[r2SCAN] chalcopyrite CuBSe2 in I-42d: G-modulus = 54 GPa, E = 137 GPa
[r2SCAN] Zr30NiIn4CBi18 in P31m: G-modulus = 55 GPa, E = 139 GPa
[r²SCAN+rVV10] gallium telluride GaTe in P-3m1, #164: G-modulus = 16 GPa, E = 40 GPa
[r2SCAN] Cs2GeSe3 in C2/m, #12: G-modulus = 6 GPa, E = 15 GPa
[r²SCAN+rVV10] Cr2Ta2O11 in R-3m: G-modulus = 39 GPa, E = 93 GPa
[r2SCAN] rodolicoite (FePO4): G-modulus = 18 GPa, E = 44 GPa
[r2SCAN] V6CN in C2/c, #15: G-modulus = 89 GPa, E = 237 GPa
[r²SCAN+rVV10] GeNbSe in P4/nmm, #129: G-modulus = 40 GPa, E = 99 GPa
[r2SCAN] thorium hafnium nitride ThHfN2 in R-3m, #166: G-modulus = 144 GPa, E = 354 GPa
[r2SCAN] neodymium thorium ruthenium oxide Nd7ThRu8O24 in Pm, #6: G-modulus = 66 GPa, E = 178 GPa
[r²SCAN+rVV10] K3Mo4Tc2Sb3Se3 in Amm2, #38: G-modulus = 19 GPa, E = 46 GPa
[r²SCAN+U+rVV10] α-CuV2O6 in P-1: G-modulus = 50 GPa, E = 129 GPa